Simulation summary

Y2CoPt (space group P4/mmm); r2SCAN meta-GGA; longitudinal sound speed in the polycrystalline material 4.298 km s⁻¹; speed of sound (shear waves, polycrystal) 2.379 km s⁻¹; Debye temperature Θ_D from the average sound velocity 288.8 K